Zn$_2$AgAu$_2$Sr (P$\bar{3}$m1, No. 164) by PBEsol+D3 -> formation energy -0.44 eV/atom
InPdZr$_6$ (Pm$\bar{3}$, No. 200) by DFT-PBEsol -> formation energy -0.31 eV/atom